Calculated properties

According to LAK on r²SCAN geometries, a Zn atom (neighbours O at 1.93, 1.96, 2.05 and 2.06 Å; H at 1.87 Å; nearest metal Zn at 2.77 Å; 1.87 Å from the defect) at interstitial H (charge 0; as H on metal; nearest metals Zn at 1.6 Å, Zn at 1.9 Å, In at 2.4 Å, Zn at 3.1 Å and Zn at 3.2 Å) in amorphous ternary oxide containing indium and zinc in a mole ratio of 1 to 1 (remark: a learned potential made the glass; the structure isn't a minimum in HSE06; the isotropic part lacks core polarization; this form is never the stable one in HSE06) has an isotropic value of the ⁶⁷Zn hyperfine A tensor of -26.0 MHz, a zinc-67 principal hyperfine parameter A of smallest magnitude of -16.9 MHz, an intermediate-magnitude principal component of the zinc-67 hyperfine interaction of -25.7 MHz and a largest-magnitude principal component of the zinc-67 hyperfine interaction of -35.3 MHz.
At the PBEsol (partly with r²SCAN force constants) + T-matrix and Boltzmann transport level, a lead dopant on an aluminum site in wurtzite aluminum nitride (P6_3mc, hexagonal) (charge state -1, free-carrier scattering neglected, directionally averaged) (remark: the same calculation in r2SCAN missed its lab check on dopants that give free carriers; the defect's scattering is probably a little low) shows a defect concentration for a 10% reduction in lattice thermal conductivity at 300 K of 1.2e+18 cm^-3 and a defect concentration for a 50% reduction in lattice thermal conductivity at 300 K of 2.7e+19 cm^-3.
At the optB88-vdW//rev-vdW-DF2 level, a (101) slab of tetragonal vanadium trialuminide (I4/mmm, tetragonal) (outer planes as cut: Al/V/Al/Al at depths of 0.0/0.9/1.7/2.6 Å, axes: 3.8 × 3.8 × 8.3 Å) (remark: not checked against measurements) shows a specific surface energy (at mid-range chemical potentials) of 2.24 J/m².
According to transition-state theory on r²SCAN+rVV10, the reaction Mo(CO)6 → Mo(CO)5* + CO at a full inhibitor layer of 1,2,4-triazole (bound by triazole + OH* → C2H2N3* + H2O; 2.7 per nm²) on amorphous Al2O3 with 7.2 OH/nm² (A = 1.11 nm², P = 10 Pa) (remark: not checked against measurements; one patch of a glass that a learned potential made; the slab has a lower form; with estimated vibrations) has a k_B T² d ln k/dT for the reaction from the adsorbed state at 250 °C of 1.52 eV, a log10 of the prefactor of the reaction from the adsorbed state in s⁻¹ at 250 °C of 11.9, a log10 of the rate constant from the adsorbed state in s⁻¹ at 250 °C of -2.7, a lg(k_rev/s⁻¹), T = 250 °C of 8.1 and a log10 of the reaction probability per surface collision at 250 °C of -12.6.